Simulation summary

## an N dangling bond (backed by three Al) with Se in place of the N near the interface of Al2O3 on Al0.25Ga0.75N(0001), 1.3 Å into the Al0.25Ga0.75N from interface 2, the N face, (000-1), of Al0.25Ga0.75N against Al2O3
DFT-HSE06 results
remark: one site in one model; not checked against measurements
passivation reaction energy (negative if exothermic) exchanging atoms with trigonal Se and N2 molecules (Fermi level at mid-gap of Al0.25Ga0.75N): -0.33 eV